First-principles data

1. second transition state in the aqueous cleavage of the Si-O bond of Si(OH)3-OAs(OH)2 (a cluster model of arsenic-doped oxide) by water (helped by H3PO4), 3 further explicit waters, etchant at 1 mol/L, associative path; at this point: H transfer: ωB97M-V/SMD//B3LYP-D4 Si-O Wiberg bond order (bond to the leaving group) 0.52, intrinsic atomic orbital charge on the central Si 1.87 e, intrinsic atomic orbital charge on the leaving O -0.85 e
2. amorphous Si3N4 with 4.3 NH2 and 4.3 NH per nm², reaction N-H* + Ru(tmm)(CO)3 → N-Ru(CO)3(tmm·H)* (Ru(tmm)(CO)3 = tricarbonyl(trimethylenemethane)ruthenium) at a full inhibitor layer of methanesulfonic acid (bound by MeSO3H + NH2* → CH3SO3* + NH3; 3.4 per nm²), less one molecule per cell,, 1.16 nm² cell: r²SCAN+rVV10 (remark: not checked against measurements; its edge-sharing tetrahedra may be unusually reactive; one patch of a glass that a learned potential made; the slab has a lower form) transition-state energy (relative to the separated reactants) 1.21 eV, activation barrier (from the adsorbed state) 1.87 eV, shift of the transition-state energy by the inhibitor (inhibited less uninhibited surface, each at its best site) 0.83 eV, reaction energy (from the separated reactants to the adsorbed products) 0.70 eV
3. Os (P63/mmc), free-standing 1 nm diameter [0001] nanowire, 24 atoms per repeat: RPBE on rescaled r²SCAN geometries (remark: this method missed its lab check on elements' work functions) work function 4.75 eV
4. SiC (P63mc), S on C's site at the double Shockley stacking fault (6,2) on (0001), 4H polytype, Zhdanov numbers counted towards the Si face, charge 0: PBEsol on rescaled r²SCAN geometries (VASP) (remark: not checked against measurements; the charge may not stay on the guest; a lower structure may be missing) segregation energy (on the site nearest the fault plane, negative if bound, from the bulk's hexagonal site) -1.202 eV